formula	system	method	remark	result
aqueous cleavage of the Ga-O bond of Ga(OH)2(H2O)-OZn(OH)(H2O)2 (a cluster model of an oxide of In, Ga, Zn or Sn, such as IGZO or ITO) by HF2⁻	with 3 extra explicit water molecules and 1 M etchant, route where the new group first attaches to the metal	LC-ωPBE-D3(BJ)/SMD//B3LYP-D4	this method missed its lab check; the change with temperature is unreliable; the metal has fewer neighbors than in many solids, so may react far more easily than its film; the metal may hold too few waters; ωB97M-V's barriers on metals are below measured ones; forms with a further bridge, which can be much lower, were left out	log10 of the reaction rate per bond in 1/s from the Eyring equation at 80 °C with 1 M etchant 9.1
aluminium arsenide	Ti-on-Al substitution, +1 charge state, excluding phonon scattering by free carriers	PBEsol (partly with r²SCAN force constants) + T-matrix and Boltzmann transport	the same calculation in r2SCAN missed its lab check on dopants that give free carriers; the defect's scattering is probably a little low	threshold defect concentration (10% decrease in lattice thermal conductivity κ_lat, 300 K) 6.8e+18 cm^-3; threshold defect concentration (50% decrease in lattice thermal conductivity κ_lat, 300 K) 8.9e+19 cm^-3